DFT results

- rhombohedral RbHoS2(0001) with a tetragonal PrOI(001) overlayer: r2SCAN+rVV10 with HSE06 band edges (remark: 4f levels left out) valence offset (film less substrate) -3.74 eV, conduction offset (film less substrate) -2.58 eV
- hexagonal Ti(10-11)/hexagonal Dy(10-10) interface: r2SCAN+rVV10 work of separation 2.91 J/m², shortest distance across 2.79 Å, contact potential 0.68 eV
- Pm-3m HfRu(100) on P4/nmm AgLaOS(001): r2SCAN+rVV10 shortest distance across 2.54 Å, interface dipole -0.03 eV
- GaAs–In0.125Ga0.875As0.5P0.5 heterointerface on a (001) GaAs substrate: HSE06+SOC electron barrier from the first layer into the second 0.140 eV, hole barrier from the first layer into the second 0.164 eV, calculated first layer's gap 1.304 eV, calculated second layer's gap 1.608 eV
- Cmcm HfSi2(001) on Pnma IrSi(011): r2SCAN+rVV10 work of separation 2.78 J/m², shortest distance across 2.33 Å, contact potential -0.53 eV
- amorphous Zr0.7La0.3O1.85 on GaN: r2SCAN with hybrid band edges (remark: a learned potential made the glass; this method failed a lab check: barrier for electrons) electron barrier 1.394 eV
- ZnSe(001)/TiCr2 interface: r2SCAN interface energy 0.32 J/m²
- cubic InAs(110)/rhombohedral RbDyS2(10-14) interface: r2SCAN+rVV10 work of separation 0.51 J/m², shortest distance across 2.65 Å, interface dipole 1.22 eV